Computed values

compound; space group; case; functional; remark; result
amorphous HfO2 with 6.7 OH per nm²; -; "surface O atom (bonded to 2 H and Hf; donating 2 H bonds to O; 1.5 Å below the adsorbate-free surface's top heavy atom) beside adsorbed atomic S, coverage 0.84 per nm²"; r²SCAN on r²SCAN+rVV10 geometries; "one small patch, and a learned potential made the glass; a bond of the surface opens"; "Bader charge on O in the ground state -1.38 e; net Bader charge of the core-ionized oxygen atom, core-hole charge included -0.86 e"
La2O3(0001) (hexagonal, hydroxylated, 10.0 OH/nm²); -; "surface O atom (bonded to H and 2 La, and to Al of the adsorbate; 0.2 Å above the adsorbate-free surface's top heavy atom) beside the adsorbed product of the step O-AlCl2* + H2O → O-AlCl(OH)* + HCl (earlier: AlCl3 monomer binds at O-H and loses Cl as HCl), coverage 0.83 per nm²"; r²SCAN on r²SCAN+rVV10 geometries; "one of several forms of this termination; the surface is metastable, as it has a lower form; the product may have lower forms"; Bader charge on O in the ground state -1.45 e
hydroxyl-covered (0001) face of alpha-Al2O3 bearing 15.3 bridged OH groups per square nanometre; -; "surface O atom (bonded to 2 Al, and to Ti of the adsorbate; level with the adsorbate-free surface's top heavy atom; one of 3 alike) beside the adsorbed product of the step O-H* + (O)2TiCl2* → (O)3TiCl* + HCl (earlier: TiCl4 binds at O-H and loses Cl as HCl, then the grafted group loses Cl as HCl to another O-H), coverage 0.73 per nm²"; r²SCAN on r²SCAN+rVV10 geometries; the product may have lower forms; "Bader charge on O in the ground state -1.36 e; net Bader charge of the core-ionized oxygen atom, core-hole charge included -0.83 e; initial-state O 1s CLS range over like atoms (max − min) 0.09 eV"
α-quartz SiO2(10-10) with 7.6 vicinal OH/nm²; -; "surface O atom (bonded to Si, and to O of the adsorbate; 2.2 Å below the adsorbate-free surface's top heavy atom) beside adsorbed atomic O, coverage 0.76 per nm²"; r²SCAN on r²SCAN+rVV10 geometries; "at best metastable, as a reacted form is lower; a bond of the surface opens"; Bader charge on O in the ground state -0.82 e
cubic yttria; Ia-3; hafnium replacing yttrium next to silicon replacing yttrium (Hf_Y–Si_Y), charge 0, on the Y site with 6 O at 2.25 to 2.33 Å; r2SCAN; -; "QTAIM charge of a single O atom 3.4 Å away from the defect centre -1.43 e; QTAIM charge of a single O atom 3.8 Å away from the defect centre -1.44 e; QTAIM charge of a single Y atom 4.0 Å away from the defect centre 2.21 e; QTAIM charge of a single Y atom 4.4 Å away from the defect centre 2.15 e; QTAIM charge of a single O atom 4.4 Å away from the defect centre -1.45 e; QTAIM charge of a single Y atom 4.5 Å away from the defect centre 2.16 e"
hydroxylated wurtzite ZnO(0001), with 5.6 bridging OH per nm²; -; "surface O atom (bonded to H and Zn, and to Ta of the adsorbate; donating an H bond to O; 0.4 Å above the adsorbate-free surface's top heavy atom) beside the adsorbed product of the step O-H* + Ta(NMe2)5 → O-Ta(NMe2)4* + HNMe2, coverage 0.92 per nm²"; r²SCAN on r²SCAN+rVV10 geometries; "the slab has an unscreened polarization field; the product may have lower forms"; "Bader charge on O in the ground state -1.32 e; net Bader charge of the core-ionized oxygen atom, core-hole charge included -1.04 e"
cubic scandia; Ia-3; scandium monovacancy next to interstitial hydrogen (V_Sc–H_i), charge 0, on the Sc site with 6 O at 2.08 to 2.16 Å, atom: O with 1 H at 0.98 Å and 3 Sc at 2.15 to 2.24 Å, 1.0 Å from the defect; r2SCAN; -; "ground-state Bader charge of O -1.41 e; defect-induced change in the Bader charge on oxygen -0.03 e"
monoclinic ZrO2(-111) hydroxylated to 4.5 bridged OH groups/nm²; -; "O atom (bonded to H and O, and to Zr of the surface; donating an H bond to O) of intact adsorbed H2O2, coverage 0.75 per nm²"; r²SCAN on r²SCAN+rVV10 geometries; "at best metastable, as a reacted form is lower; a bond of the surface opens"; Bader charge on O in the ground state -0.74 e
magnesia; -; lead replacing magnesium (Pb_Mg), charge 0; r2SCAN; -; "6-atom average of the O net atomic charge (Bader) at 2.3 Å from the defect center -1.59 e; 9-atom average of the Mg net atomic charge (Bader) at 3.0 Å from the defect center 1.67 e; 6-atom average of the Mg net atomic charge (Bader) at 4.3 Å from the defect center 1.66 e"
lithium tantalate; R3c; LiNbO3-type structure; r2SCAN; -; "O Bader charge (2 Ta, 2 Li coordination) -1.29 e; QTAIM atomic charge of Li surrounded by 6 O 0.90 e"
tantalum diboride; P6/mmm; O bound to the B vacancy, O next to 1 B; r2SCAN; the real crystal is probably full of vacancies, unlike this ideal one; "O Bader charge -1.50 e; QTAIM atomic basin volume of O 8.8 Å3"
β-silicon nitride; P63/m; hafnium replacing silicon next to interstitial oxygen (Hf_Si–O_i), charge 0, atom: O with 1 N at 1.49 Å and 1 Hf at 2.03 Å, part of the defect; r2SCAN; -; ground-state Bader charge of O -0.77 e
clean (111) facet of bixbyite-structured In2O3; -; "surface O atom (bonded to 3 In, and to Hf of the adsorbate; 0.2 Å below the adsorbate-free surface's top heavy atom) beside intact adsorbed HfCp(NMe2)3, coverage 0.56 per nm²"; r²SCAN on r²SCAN+rVV10 geometries; at best metastable, as a reacted form is lower; "Bader charge on O in the ground state -1.29 e; net Bader charge of the core-ionized oxygen atom, core-hole charge included -0.83 e"
beta-Ga2O3 (010) (clean surface); -; "surface O atom (bonded to 2 Ga, and to Al of the adsorbate; 0.4 Å above the adsorbate-free surface's top heavy atom) beside reacted AlCl3 (split into AlCl2 (on Ga and O) and Cl (on Ga)), coverage 0.73 per nm²"; r²SCAN on r²SCAN+rVV10 geometries; "the surface is metastable, as it has a lower form; other products may be lower"; "Bader charge on O in the ground state -1.40 e; net Bader charge of the core-ionized oxygen atom, core-hole charge included -0.85 e"
Si0.5Ge0.5(100), with OH on each dimer's Si and H on its Ge, on alternate sides of the row; -; "surface O atom (bonded to H and Si, and to Al of the adsorbate; level with the adsorbate-free surface's top heavy atom) beside intact adsorbed AlCl3, coverage 0.82 per nm²"; r²SCAN on r²SCAN+rVV10 geometries; one random arrangement of the alloy; "Bader charge on O in the ground state -1.55 e; net Bader charge of the core-ionized oxygen atom, core-hole charge included -1.02 e"
hydroxylated rutile SnO2(110), with 4.7 terminal OH and 4.7 bridging OH per nm²; -; "surface O atom (bonded to H and Sn, and to Ga of the adsorbate; donating an H bond to O; 0.1 Å above the adsorbate-free surface's top heavy atom) beside the adsorbed product of the step O-H* + GaEt3 → O-GaEt2* + C2H6, coverage 0.78 per nm²"; r²SCAN on r²SCAN+rVV10 geometries; the product may have lower forms; "Bader charge on O in the ground state -1.28 e; net Bader charge of the core-ionized oxygen atom, core-hole charge included -0.84 e"
tetragonal stannous oxide; -; indium replacing tin next to an oxygen monovacancy (In_Sn–V_O), charge +1, atom: O with 3 Sn at 2.15 to 2.26 Å and 1 In at 2.41 Å, 2.4 Å from the defect; r2SCAN; -; "ground-state Bader charge of O -1.31 e; defect-induced change in the Bader charge on oxygen 0.01 e"
wurtzite BeO; P63mc; Li on Be's site next to a vacancy of O, charge +1, atom: O with 3 Be at 1.58 to 1.60 Å and 1 Li at 1.77 Å, 1.8 Å from the defect; r2SCAN; -; "ground-state Bader charge of O -1.69 e; defect-induced change in the Bader charge on oxygen 0.03 e"
clean anatase TiO2(101); -; O atom (bonded to C and Al, and to Ti of the surface) of intact adsorbed AlMe2(OiPr), coverage 0.86 per nm²; r²SCAN on r²SCAN+rVV10 geometries; -; "Bader charge on O in the ground state -1.30 e; net Bader charge of the core-ionized oxygen atom, core-hole charge included -0.78 e; Bader electrons gained by the adsorbate upon core-hole creation (overestimates the charge transfer) 0.23"
α-quartz GeO2; P3121; Al on Ge's site next to P on Ge's site, charge 0; r2SCAN; -; "QTAIM charge of a single O atom 0.6 Å away from the defect centre -1.57 e; QTAIM charge of a single O atom 2.1 Å away from the defect centre -1.45 e; QTAIM charge of a single O atom 2.3 Å away from the defect centre -1.40 e; QTAIM charge of a single O atom 2.6 Å away from the defect centre -1.45 e; QTAIM charge of a single O atom 2.7 Å away from the defect centre -1.40 e; QTAIM charge of a single O atom 2.8 Å away from the defect centre -1.45 e"
clean GaN(10-10) slab; -; O atom (bonded to H and O, and to Ga of the surface) of intact adsorbed H2O2, coverage 1.01 per nm²; r²SCAN on r²SCAN+rVV10 geometries; "at best metastable, as a reacted form is lower; less sure, as electrons probably drifted into a level that the hole pulls down"; "net Bader charge of the core-ionized oxygen atom, core-hole charge included -0.51 e; Bader electrons gained by the adsorbate upon core-hole creation (overestimates the charge transfer) 0.46"
antiferrodistortive STO; -; aluminum replacing titanium next to niobium replacing titanium (Al_Ti–Nb_Ti), charge 0; r2SCAN; -; "QTAIM charge of a single O atom 0.0 Å away from the defect centre -1.41 e; 3-atom average of the O net atomic charge (Bader) at 2.7 Å from the defect center -1.41 e; q_Bader(O) for one atom 2.8 Å from the defect center (lower of 2 distinct values at this distance) -1.41 e; O Bader charge averaged over 4 atoms of the type with the higher signed value among 2 types 2.8 Å from the defect center -1.31 e; q_Bader(O) for one atom 3.9 Å from the defect center (lower of 2 distinct values at this distance) -1.41 e; net Bader charge of one oxygen atom located 3.9 Å from the center of the defect, for the higher-valued of 2 kinds of site there -1.32 e"
CoSi2(111) (bare, Si-Co-Si termination); -; "O atom (in O3Ru; bonded to Ru, and to Si of the surface; O-Ru 2.01 Å, O-surface Si 1.62 Å) of reacted RuO4 (split into O3Ru (on Co and Si) and O (on Co and Si)), coverage 0.91 per nm²"; r²SCAN on r²SCAN+rVV10 geometries; other products may be lower; "Bader charge on O in the ground state -1.25 e; net Bader charge of the core-ionized oxygen atom, core-hole charge included -0.83 e; Bader electrons gained by the adsorbate upon core-hole creation (overestimates the charge transfer) 0.69"
ordered Hf0.5Zr0.5O2; Pc; carbon replacing oxygen next to scandium replacing hafnium (C_O–Sc_Hf), polar orthorhombic phase, Hf and Zr in alternate (001) planes, charge +1, on the O site with 2 Hf at 2.04 to 2.13 Å and 1 Zr at 2.17 Å; r2SCAN; the ground state's spin is unsure; "QTAIM charge of a single O atom 1.8 Å away from the defect centre -1.23 e; QTAIM charge of a single O atom 2.3 Å away from the defect centre -1.33 e; QTAIM charge of a single O atom 2.4 Å away from the defect centre -1.19 e; 2-atom average of the O net atomic charge (Bader) at 2.6 Å from the defect center -1.33 e; QTAIM charge of a single Hf atom 2.8 Å away from the defect centre 2.60 e; QTAIM charge of a single O atom 3.0 Å away from the defect centre -1.33 e"
titanium monocarbide; Fm-3m; interstitial oxygen (O_i), most stable site, O takes a site of C and pushes that atom out, O next to 6 Ti and 1 C, host C displaced off the lattice sites; r2SCAN; -; "O Bader charge -1.35 e; QTAIM atomic basin volume of O 10.6 Å3"
bare Ir(111) surface; -; "O atom (in CO; bonded to C) of the adsorbed product of the step CCTBA → CO* + C11H10Co2O5* (CCTBA dissociates at its Co-C bond), coverage 0.98 per nm²"; r²SCAN on r²SCAN+rVV10 geometries; the product may have lower forms; "Bader charge on O in the ground state -1.10 e; net Bader charge of the core-ionized oxygen atom, core-hole charge included -0.74 e; Bader electrons gained by the adsorbate upon core-hole creation (overestimates the charge transfer) 0.93"
non-crystalline InGaZnO4 carrying 6.9 OH per nm² of surface; -; "surface O atom (bonded to H and In; accepting an H bond from O, donating an H bond to O; level with the adsorbate-free surface's top heavy atom) beside the adsorbed product of the step O-Si(OEt)3* + H2O → O-Si(OH)(OEt)2* + EtOH (earlier: Si(OEt)4 binds at O-H and loses OEt as EtOH), coverage 0.86 per nm²"; r²SCAN on r²SCAN+rVV10 geometries; "one small patch, and a learned potential made the glass; the surface is metastable, as it has a lower form; the product may have lower forms"; "Bader charge on O in the ground state -1.31 e; net Bader charge of the core-ionized oxygen atom, core-hole charge included -0.81 e"
OH/H-terminated Si(100)-(2×1) (one of each per dimer, all OH on the same side of the dimer row); -; "surface O atom (bonded to H and Si, and to Si of the adsorbate; donating an H bond to O; level with the adsorbate-free surface's top heavy atom) beside intact adsorbed SiF2, coverage 0.85 per nm²"; r²SCAN on r²SCAN+rVV10 geometries; "the surface is metastable, as it has a lower form; at best metastable, as a reacted form is lower"; "Bader charge on O in the ground state -1.54 e; net Bader charge of the core-ionized oxygen atom, core-hole charge included -1.03 e"